Computed values

We ran HSE06@PBE on WMo3S6Se2 (space group P3m1) and found that its theoretical max. energy gap near EF is 0.841 eV and its theoretical HOMO-LUMO gap is 0.841 eV.